Calculated properties

At the r2SCAN level, LaNbSn (P4/nmm) shows an average Bader volume of La of 26.9 Å³, an average Bader volume of Nb of 20.8 Å³ and an average Bader volume of Sn of 32.6 Å³.
According to r2SCAN, orthorhombic RbGaH3 (Imm2) has an average Bader volume of Rb of 30.1 Å³, an average Bader volume of Ga of 20.8 Å³ and an average Bader volume of H of 14.1 Å³.
At the r2SCAN level, NbV2Pt9 (P4/mmm) shows an average Bader volume of Nb of 11.4 Å³, an average Bader volume of V of 9.4 Å³ and an average Bader volume of Pt of 16.9 Å³.
At the r2SCAN level, trigonal MgGeIrO6 (P-31c) shows an average Bader volume of Mg of 5.0 Å³, an average Bader volume of Ge of 6.0 Å³, an average Bader volume of Ir of 10.6 Å³ and an average Bader volume of O of 12.3 Å³.
According to r2SCAN, monoclinic Gd(IO3)3 (P2_1/c) has an average Bader volume of Gd of 14.1 Å³, an average Bader volume of I of 17.6 Å³ and an average Bader volume of O of 15.2 Å³.
According to r²SCAN+rVV10, tetragonal Ba2Ag3SnBi4 (P-4m2) has an average Bader volume of Ba of 30.2 Å³, an average Bader volume of Ag of 24.7 Å³, an average Bader volume of Sn of 30.1 Å³ and an average Bader volume of Bi of 35.1 Å³.
According to r2SCAN, RbY3F10 (P63mc) has an average Bader volume of Rb of 23.9 Å³, an average Bader volume of Y of 11.7 Å³ and an average Bader volume of F of 13.6 Å³.
According to r²SCAN+rVV10, orthorhombic RbAg2TaS4 (Ama2) has an average Bader volume of Rb of 30.7 Å³, an average Bader volume of Ag of 22.1 Å³, an average Bader volume of Ta of 13.8 Å³ and an average Bader volume of S of 32.1 Å³.
At the r²SCAN+rVV10 level, Tl3GdS3 (P21/m) shows an average Bader volume of Tl of 33.7 Å³, an average Bader volume of Gd of 16.6 Å³ and an average Bader volume of S of 27.9 Å³.
At the r²SCAN+rVV10 level, triclinic C10H10FNO3S (P-1) shows an average Bader volume of C of 9.3 Å³, an average Bader volume of H of 5.8 Å³, an average Bader volume of O of 18.1 Å³, an average Bader volume of N of 14.0 Å³, an average Bader volume of S of 15.8 Å³ and an average Bader volume of F of 15.6 Å³.
According to r2SCAN, rhombohedral Y8P3NSe4 (R-3m) has an average Bader volume of Y of 15.3 Å³, an average Bader volume of P of 29.6 Å³, an average Bader volume of N of 20.0 Å³ and an average Bader volume of Se of 31.5 Å³.
At the r2SCAN level, hexagonal LaRu2 (P6_3/mmc) shows an average Bader volume of La of 19.3 Å³ and an average Bader volume of Ru of 18.6 Å³.
At the r²SCAN+U level, BaLaMn2O5 (P4/mmm) shows an average Bader volume of Ba of 22.5 Å³, an average Bader volume of La of 17.3 Å³, an average Bader volume of Mn of 9.8 Å³ and an average Bader volume of O of 13.0 Å³.
According to r²SCAN+U, monoclinic FeSbO2F2 (C2/c) has an average Bader volume of Fe of 7.4 Å³, an average Bader volume of Sb of 19.2 Å³, an average Bader volume of O of 13.4 Å³ and an average Bader volume of F of 13.0 Å³.
According to r2SCAN, hexagonal ScFeGe (P-62m) has an average Bader volume of Sc of 11.2 Å³, an average Bader volume of Fe of 14.9 Å³ and an average Bader volume of Ge of 23.0 Å³.
At the r2SCAN level, monoclinic La3Ga4Al2 (C2/m) shows an average Bader volume of La of 24.6 Å³, an average Bader volume of Ga of 28.0 Å³ and an average Bader volume of Al of 17.1 Å³.